Simulation summary

- Al2SiS (space group I-42d, tetragonal), nickel-on-aluminum substitution (NiAl), 1 in 32: r2SCAN+rVV10 net spin moment of the cell 1 μB, largest spin moment on one atom 0.744 μB
- Cr3W, (110) slab, about 8 Å thick, with Mo for the outermost Cr: PBEsol mean distance to the nearest neighbour 2.517 Å, height between the outermost atoms 6.485 Å, distance from a replaced site to the nearest atom of the rest of the film 2.521 Å
- WTa2C3 (space group I4/mmm, tetragonal), (001) surface plane, 19.8 Å film: MACE-MPA-0 (machine-learned potential) surface energy 1.9 J/m²
- wurtzite manganese telluride, (11-20) surface plane, 4.4 Å film: PBEsol (remark: not the ground state) surface energy 0.3 J/m²
- Ag5Pd2 (space group C2/m, monoclinic), neutral palladium on the silver site (PdAg) (site 1 of 3), 28-atom cell: optB88-vdW density of states within about 0.4 eV of the Fermi level 0.289 states/eV per atom
- CuPdHf (space group P4/nmm, tetragonal), silver-on-palladium substitution (AgPd), 1 in 8: HSE06 substitution energy 1.6 eV
- ZrGe3 (space group Cmcm), (001) surface, 11.5 Å film: PBEsol+D3(BJ) surface energy 1.7 J/m²
- Sn2Zr3Sc (space group P-4m2, tetragonal), antimony-on-tin substitution (SbSn), 1 in 8: r2SCAN+SOC substitution energy -0.6 eV
- tungsten dioxide (space group Fm-3m, cubic), (111) surface plane, 14.1 Å film: optB86b-vdW (remark: doubtful: it includes the strain energy of another functional's geometry) surface energy 1.3 J/m²
- ordered Sr0.25Ca0.75PdP (space group Pmm2, orthorhombic): LDA (remark: doubtful: it includes the strain energy of another functional's geometry) energy of mixing from CaPdP and SrPdP in the Pmc21 structure 10.31 meV/atom
- In4AuPdSr2 (space group Amm2, orthorhombic), (010) surface plane, 6.8 Å film: rev-vdW-DF2 density of states within about 0.2 eV of the Fermi level 0.656 states/eV per atom
- Al3CoNb2 (space group P63/mmc, hexagonal), (10-10) surface plane, 8.9 Å film: PBEsol surface energy 2.2 J/m²
- C15 TaV2 (space group Fd-3m), Ga substituting for V, 1 in 16: WC density of states within about 0.4 eV of the Fermi level 1.014 states/eV per atom
- BiTeSe4 (space group P2/m, monoclinic), nanosheet, 2 layers: LDA density of states within about 0.2 eV of the Fermi level 0.471 states/eV per atom
- Pt5GaBi (space group P4/mmm), Sn substituting for Bi, 1 in 4: PBEsol density of states within about 0.4 eV of the Fermi level 0.399 states/eV per atom
- RuTaGe (space group P-6m2, hexagonal), (11-20) surface plane, 10.6 Å film: GAM surface energy 2.6 J/m²
- SrAl2S4 (space group Cccm), Sn substituting for Al, 1 in 12: r2SCAN net spin moment of the cell 1 μB, largest spin moment on one atom 0.198 μB
- Ni4PdPt2 (space group R3m, rhombohedral), (11-20) surface plane, 4.0 Å film: r2SCAN density of states within about 0.2 eV of the Fermi level 0.805 states/eV per atom, spin polarisation near the Fermi level -58.86 %, largest spin moment on one atom 1.218 μB
- MoMgCa2O6 (space group Fm-3m, cubic): PET-MAD-S 1.6 (machine-learned potential) shear modulus (Hill average) 83.65 GPa, Young's modulus (Hill average) 210.3 GPa, elastic constant C11 277.4 GPa, elastic constant C12 77.90 GPa, elastic constant C44 74.36 GPa, highest zone-centre vibration of the computed cell 889.9 cm⁻¹
- anti-CdI2-type dititanium oxide: GFN1-xTB (tight binding) density of states within about 0.4 eV of the Fermi level 2.732 states/eV per atom
- Zr6GeSb2 (space group P-62m, hexagonal), (10-10) surface plane, 13.0 Å film: BEEF-vdW work function 3.9 eV
- Zr8N2O (space group C2/m, monoclinic), (010) surface plane, 3.8 Å film: LDA (remark: doubtful: it includes the strain energy of another functional's geometry) surface energy 2.4 J/m²
- RbHS (space group P21/m), (010) surface, 20.2 Å film: HSE06 distance between the film's outermost nuclei 19.14 Å, shortest distance between two atoms 1.343 Å
- Ru2BaO8 (space group C2/m, monoclinic), (110) surface plane, 4.7 Å film: LDA density of states within about 0.2 eV of the Fermi level 0.849 states/eV per atom, spin polarisation near the Fermi level 63.46 %, largest spin moment on one atom 0.469 μB
- La6P5S (space group C2/m, monoclinic), (010) surface plane, 18.9 Å film: PBEsol work function 3.1 eV
- CuNi2Co2 (space group P-3m1, trigonal): PET-OMat-S (machine-learned potential) bulk modulus 173 GPa
- Pt2Mo2Ti3Ta (space group I4mm, tetragonal): OFR2 density of states within about 0.4 eV of the Fermi level 0.672 states/eV per atom
- Cs2SnZn2Te4 (space group C2/m): PET-MAD-S 1.6 (machine-learned potential) bulk modulus 21 GPa
- CuZr2Ge4 (space group Cmcm, orthorhombic): LDA density of states within about 0.4 eV of the Fermi level 0.305 states/eV per atom
- chalcopyrite cadmium silicon arsenide: HISS hole mass (harmonic mean over directions) 0.201 m_e
- AlTa2C MAX phase (space group P63/mmc, hexagonal), manganese-on-aluminum substitution (MnAl), 12.5% Mn: LDA density of states within about 0.4 eV of the Fermi level 0.388 states/eV per atom, spin polarisation near the Fermi level -0.05 %, net spin moment of the cell 2.736 μB, largest spin moment on one atom 2.693 μB
- TiTa5C5Si (space group Cm, monoclinic): PBEsol+DMFT largest lasting moment of a d shell in the paramagnet 0.000 μB, largest instantaneous moment of a d shell 1.517 μB